HfCp2 adsorbed on Hf/N-terminated HfN(100) by rev-vdW-DF2 (remark: this method missed its lab check) => formation energy (against Hf(s), CH4(g) and H2(g)) 8.98 eV
single absorbed water molecule (intact H₂O or 2 OH) in bulk amorphous Ga-Zn oxide, Ga:Zn = 2:1, at a site beside a void where it rests at charge 0 as a whole molecule, with O bonded to Zn at 2.05 Å, Fermi level at the conduction band minimum, against water vapour by HSE06 (relaxed in HSE06) (remark: a learned potential made the glass; not checked against measurements, and a related check on crystals missed; without dispersion; one site in one model) => formation energy (charge 0) -0.63 eV
CCN adsorbed on the Pt(111) surface by r2SCAN+rVV10//rev-vdW-DF2 (remark: the same calculation in rev-vdW-DF2 missed its lab check) => formation energy (against CH4(g), NH3(g) and H2(g)) 4.17 eV
Mo adatom on O/Mo(321) at a precoverage of 16.2 O per nm², simulation cell of 1.11 nm² in the surface plane by r2SCAN+rVV10//rev-vdW-DF2 (remark: the same calculation in rev-vdW-DF2 missed its lab check on clean surfaces) => formation energy (against Mo(s)) 1.06 eV, change in adsorption energy from the clean surface (positive if weaker) 0.48 eV